Computed values

crystal & space group & theory & formation energy from the elements [eV atom⁻¹] \\
\hline
Tb4Ni13B4 & No. 65 & PBE & -0.38 \\